Simulation summary

ordered Hf0.5Zr0.5CuSi2 [P4mm], +2% biaxial strain in the (001) plane; GGA-PBE; DOS within ~0.2 eV of EF: 0.409 states/eV per atom; ΔE vs. the undeformed cell: 8.826 meV/atom; mean in-plane stress σ∥ (positive = tensile): 4.511 GPa
NbVO4 [Cmmm]; GGA-PBE; DOS within ~0.2 eV of EF: 0.558 states/eV per atom; spin polarisation near the Fermi level: 84.36 %; maximum atom-resolved spin moment: 1.598 Bohr magnetons
ordered HgTe0.5S0.5 [P4/mmm], at 1 GPa; GGA-PBE; DOS within ~0.2 eV of EF: 0.425 states/eV per atom; average vF: 6.935 10⁵ m/s
BiI [Pm-3m]; r2SCAN+D3(BJ) (remark: doubtful); DOS within ~0.2 eV of EF: 0.760 states/eV per atom